## B4 Co3 Rh5 Zn4 (space group P1)
DFT (r2SCAN) results
average distance between Co and its 3 nearest neighbours: 2.071 Å